Calculated properties

Calculations on a Mn-on-Ti substitution in A15 AuTi3 (1 in 24) with r2SCAN+rVV10 (remark: doubtful: the cells may be in different spin or electronic states, so their differences needn't come from the stated change) yield an electronic DOS in a window of about ±0.4 eV centered on the Fermi energy of 0.820 states/eV per atom.
With GFN1-xTB (tight binding), we obtain for a neutral Se vacancy in TiMo3S6Se2 in Pmm2 (48-atom cell) (remark: doubtful: it relaxed to a cell whose proportions differ from the given one's by over 8%) an electronic DOS in a window of about ±0.4 eV centered on the Fermi energy of 0.536 states/eV per atom.
Calculations on a neutral Mg-on-Ti antisite defect in Ti4MgO8 in I-4m2, no. 119 (26-atom cell) with HSE06 (remark: doubtful: a missing or small moment may come from starting with too little spin, or none) yield an electronic DOS in a window of about ±0.4 eV centered on the Fermi energy of 0.194 states/eV per atom.
Calculations on an O-on-P substitution (site 1 of 2) in PtMgP in Pmc21, no. 26 (1 in 8) with HSE06 yield an electronic DOS in a window of about ±0.4 eV centered on the Fermi energy of 0.219 states/eV per atom.
With LDA, we obtain for a neutral missing Ge atom (site 1 of 2) in Ge2Si5C5Sn2 in R3m, no. 160 (42-atom cell) an electronic DOS in a window of about ±0.4 eV centered on the Fermi energy of 0.139 states/eV per atom.
With r2SCAN+D3(BJ)-ATM, we obtain for a neutral missing vanadium atom (site 2 of 3) in Rh5V3 in Amm2, no. 38 (32-atom cell) (remark: doubtful: the cells may be in different spin or electronic states, so their differences needn't come from the stated change) an electronic DOS in a window of about ±0.4 eV centered on the Fermi energy of 0.816 states/eV per atom and a total spin magnetic moment of the cell of 10.19 μB.
With MS1, we obtain for Sc5Sb4Se in Immm, no. 71 an electronic DOS in a window of about ±0.4 eV centered on the Fermi energy of 0.272 states/eV per atom.
With r2SCAN+D3(BJ), we obtain for a neutral missing S atom (next to 3 Ta) in TaHfS2Te2 in P3m1, no. 156 (24-atom cell) an electronic DOS in a window of about ±0.4 eV centered on the Fermi energy of 0.325 states/eV per atom.
Calculations on Zn2AgY3Mg3 in P31m, no. 157 with r²SCAN yield an electronic DOS in a window of about ±0.4 eV centered on the Fermi energy of 0.773 states/eV per atom.
Calculations on Al2Ru3B2 in Cmmm, no. 65 with PBEsol yield an electronic DOS in a window of about ±0.4 eV centered on the Fermi energy of 0.425 states/eV per atom.
With LDA, we obtain for a neutral interstitial B atom in Mo2W2Ta3P7 in P3m1, no. 156 (42-atom cell) an electronic DOS in a window of about ±0.4 eV centered on the Fermi energy of 0.392 states/eV per atom.
With LDA, we obtain for Se substituting for Te in SnTe2 in C2/m (1 in 16) an electronic DOS in a window of about ±0.4 eV centered on the Fermi energy of 0.513 states/eV per atom.
Calculations on RbCuF3 in Cmmm with r²SCAN yield an electronic DOS in a window of about ±0.4 eV centered on the Fermi energy of 0.285 states/eV per atom.
Calculations on a neutral missing Zr atom in Zr6BI12 in R-3, no. 148 (38-atom cell) with LDA yield an electronic DOS in a window of about ±0.4 eV centered on the Fermi energy of 0.204 states/eV per atom.
Calculations on an O-on-N substitution (site 2 of 2) in Nb8CN3 in P-3m1, no. 164 (1 in 12) with HSE06 yield an electronic DOS in a window of about ±0.4 eV centered on the Fermi energy of 0.340 states/eV per atom.
With PBEsol, we obtain for Nb6C3N in R3, no. 146 an electronic DOS in a window of about ±0.4 eV centered on the Fermi energy of 0.440 states/eV per atom.
With LDA, we obtain for a Ge-on-P substitution in CuCaP in P63/mmc, no. 194 (12.5% Ge) (remark: doubtful: the average over energy may be far from the value at the Fermi level itself, and can even change the other way) an electronic DOS in a window of about ±0.4 eV centered on the Fermi energy of 0.156 states/eV per atom.
With HSE06, we obtain for Sn2Si6C7Ge in Cm, no. 8 an electronic DOS in a window of about ±0.4 eV centered on the Fermi energy of 0.043 states/eV per atom.
Calculations on In3Ag8Au in P3m1, no. 156 with SOGGA11 (remark: doubtful) yield an electronic DOS in a window of about ±0.4 eV centered on the Fermi energy of 0.250 states/eV per atom.
With HSE06, we obtain for Al2PtRh in Cmmm, no. 65 an electronic DOS in a window of about ±0.4 eV centered on the Fermi energy of 0.219 states/eV per atom.
With r2SCAN+D3(BJ), we obtain for an O-on-P substitution (site 2 of 6) in Mo3WP6As2 in Cm, no. 8 (1 in 18) an electronic DOS in a window of about ±0.4 eV centered on the Fermi energy of 0.227 states/eV per atom.
With PBEsol, we obtain for Cu7Ag2 in P-31m, no. 162 an electronic DOS in a window of about ±0.4 eV centered on the Fermi energy of 0.297 states/eV per atom.
Calculations on Ga8Mg in I4/mmm, no. 139 with PBEsol yield an electronic DOS in a window of about ±0.4 eV centered on the Fermi energy of 0.392 states/eV per atom and a highest Γ-point phonon frequency of the simulation cell of 205.4 cm⁻¹.
Calculations on Pt5Ni6 in P1 with HSEsol yield an electronic DOS in a window of about ±0.4 eV centered on the Fermi energy of 0.324 states/eV per atom, a near-E_F spin polarization of -31.38 % and a maximum local spin moment of 1.211 μB.
Calculations on In5PtZr in P4/mmm, no. 123 with LDA yield an electronic DOS in a window of about ±0.4 eV centered on the Fermi energy of 0.474 states/eV per atom.
Calculations on a Li-on-Ga substitution in GaHf5 in Cmmm, no. 65 (1 in 6) with PBEsol yield an electronic DOS in a window of about ±0.4 eV centered on the Fermi energy of 1.007 states/eV per atom.
With PBEsol, we obtain for In5NAsP2Sb in Pm, no. 6 an electronic DOS in a window of about ±0.4 eV centered on the Fermi energy of 0.097 states/eV per atom and an alloy formation enthalpy from the R3m parent compounds In5NAs3Sb and In5NP3Sb of 2.123 meV per atom.
Calculations on a neutral Al-on-Ni antisite (site 1 of 3) in Ru2CoNi3Al6 in P3m1 (36-atom cell) with PBEsol yield an electronic DOS in a window of about ±0.4 eV centered on the Fermi energy of 0.415 states/eV per atom.
With WC, we obtain for Al5IrNi2Co2 in C2/m, no. 12 an electronic DOS in a window of about ±0.4 eV centered on the Fermi energy of 0.486 states/eV per atom.
Calculations on a Ni-on-Pt substitution (site 1 of 4) in GaPt9V2 in P4/mmm, no. 123 (5.56% Ni) with r²SCAN (remark: doubtful) yield an electronic DOS in a window of about ±0.4 eV centered on the Fermi energy of 0.736 states/eV per atom, a near-E_F spin polarization of 51.24 %, a total spin magnetic moment of the cell of 3.875 μB and a maximum local spin moment of 1.484 μB.
With optB88-vdW, we obtain for an Au-on-Pd substitution in PdRhYCa in F-43m, no. 216 (1 in 8) an electronic DOS in a window of about ±0.4 eV centered on the Fermi energy of 0.455 states/eV per atom.
With r2SCAN+rVV10, we obtain for Al substituting for Co in Co2ZrSi2 in I4/mmm (1 in 10) an electronic DOS in a window of about ±0.4 eV centered on the Fermi energy of 0.499 states/eV per atom.